ZB gallium monoarsenide, Na at the Ga position | DD-RSH-CAM | nearest-neighbour Na–As distance, charge state 0: 2.72 Å | off-center displacement of Na (charge state 0): 1.05 Å | nearest-neighbour Na–As distance, charge state -1: 2.59 Å | off-center displacement of Na (charge state -1): 0.66 Å | nearest-neighbour Na–As distance, charge state -2: 2.53 Å | off-center displacement of Na (charge state -2): 0.09 Å